crystal; symmetry; functional; effective mass of electrons [m_e]
Mg3CdO4; C2/m; mBJ; 0.39
InLuB₂O₆; R3̄, No. 148; MS1; 0.55